* Ni2BaP2 (I4/mmm, No. 139), (001)-plane biaxial strain: +2.4%: HSE06 (remark: without LO-TO splitting) highest Γ-point phonon frequency 324 cm⁻¹
* ordered Mg0.2Cd0.4Zn0.4Se (Imm2, No. 44): PBEsol (remark: without LO-TO splitting) highest Γ-point phonon frequency 316 cm⁻¹
* Mn2Sr2OTe2F2 (I4/mmm, No. 139): CHGNet 0.3.0 (machine-learned potential) (remark: without LO-TO splitting) highest Γ-point phonon frequency 302 cm⁻¹
* TiPdNiAl (F-43m): PBEsol (remark: without LO-TO splitting) highest Γ-point phonon frequency 296 cm⁻¹
* Pd7Co (Fm-3m, No. 225): EAM (force field) (remark: without LO-TO splitting) highest Γ-point phonon frequency 230 cm⁻¹
* ZnAuNi2 (Cmmm, No. 65): PET-OMat-S (machine-learned potential) (remark: without LO-TO splitting) highest Γ-point phonon frequency 248 cm⁻¹
* AlHf2Si2 (Immm, No. 71), ε_biax = +1.6% in the (010) plane, all other strains zero: PBEsol (remark: without LO-TO splitting) highest Γ-point phonon frequency 436 cm⁻¹
* MgBaS2O8 (R-3, No. 148), ε_biax = +2.4% in the (10-10) plane, all other strains zero: PBEsol (remark: without LO-TO splitting) highest Γ-point phonon frequency 1130 cm⁻¹
* CoSb2-type IrN2, [100] axis strained uniaxially by +1.5%: HSE06 (remark: without LO-TO splitting) highest Γ-point phonon frequency 954 cm⁻¹
* Ti4WNi3 (P4/mmm): EAM (force field) (remark: doubtful: it relaxed to a cell whose proportions differ from the given one's by over 8%; without LO-TO splitting) highest Γ-point phonon frequency 263 cm⁻¹
* Ni2RhZr3 (P4/mmm, No. 123): SevenNet-l3i5 (machine-learned potential) (remark: without LO-TO splitting) highest Γ-point phonon frequency 192 cm⁻¹
* GaGeSb (P-3m1, No. 164): PBEsol (remark: without LO-TO splitting) highest Γ-point phonon frequency 243 cm⁻¹
* Hg3Mg3Se2S4 (Cm, No. 8): PBEsol (remark: without LO-TO splitting) highest Γ-point phonon frequency 345 cm⁻¹
* InTa3 (P4/mmm, No. 123), (100)-plane biaxial strain: +2.4%: PET-MAD-S 1.6 (machine-learned potential) (remark: without LO-TO splitting) highest Γ-point phonon frequency 164 cm⁻¹
* Ca2SnF8 (C2/m): r2SCAN (remark: without LO-TO splitting) highest Γ-point phonon frequency 626 cm⁻¹
* Sn3NbGa2N2 (P3m1): r2SCAN (remark: without LO-TO splitting) highest Γ-point phonon frequency 501 cm⁻¹
* NaZnSO4F (C2/c): PBEsol (remark: without LO-TO splitting) highest Γ-point phonon frequency 1117 cm⁻¹
* Au3K2CsBr6 (C2/m, No. 12): PBEsol (remark: without LO-TO splitting) highest Γ-point phonon frequency 255 cm⁻¹
* GaPdMg5 (P4/mmm, No. 123): PBEsol (remark: without LO-TO splitting) highest Γ-point phonon frequency 291 cm⁻¹
* MoTa3C4 (Pmmm, No. 47): PET-MAD-S 1.6 (machine-learned potential) (remark: without LO-TO splitting) highest Γ-point phonon frequency 641 cm⁻¹
* CdSbO2Cl (P21/m): SevenNet-0+D3(BJ) (machine-learned potential) (remark: without LO-TO splitting) highest Γ-point phonon frequency 570 cm⁻¹
* SnTi3O8 (P-43m, No. 215): PBEsol (remark: without LO-TO splitting) highest Γ-point phonon frequency 759 cm⁻¹
* Hf3Si3N8 (R-3m, No. 166): vdW-DF3-opt2 (remark: without LO-TO splitting) highest Γ-point phonon frequency 891 cm⁻¹
* ordered Ba0.5Ca0.5N2 (C2, No. 5), (001)-plane biaxial strain: -3%: PBEsol (remark: without LO-TO splitting) highest Γ-point phonon frequency 1603 cm⁻¹
* WTa5 (P-3m1, No. 164), under 4 GPa: EAM (force field) (remark: without LO-TO splitting) highest Γ-point phonon frequency 169 cm⁻¹
* ordered Ga0.25Al0.75As (Amm2, No. 38): PBEsol (remark: without LO-TO splitting) highest Γ-point phonon frequency 376 cm⁻¹
* In4PAsSb2 (Amm2): PET-MAD-S 1.6 (machine-learned potential) (remark: without LO-TO splitting) highest Γ-point phonon frequency 277 cm⁻¹
* PtIr3Ge4 (P4/mmm, No. 123): PET-OMAD-S (machine-learned potential) (remark: without LO-TO splitting) highest Γ-point phonon frequency 238 cm⁻¹
* PbAgKF6 (P312, No. 149): r2SCAN (remark: without LO-TO splitting) highest Γ-point phonon frequency 492 cm⁻¹
* YCa2S3 (P-3m1, No. 164), +3% axial strain along [0001] at fixed cross-section: PBEsol (remark: without LO-TO splitting) highest Γ-point phonon frequency 295 cm⁻¹
* SnMgSe2 (P63mc): r2SCAN+rVV10 (remark: without LO-TO splitting) highest Γ-point phonon frequency 306 cm⁻¹
* ordered RbCl0.25Br0.75 (Pm-3m, No. 221): vdW-DF2 (remark: without LO-TO splitting) highest Γ-point phonon frequency 105 cm⁻¹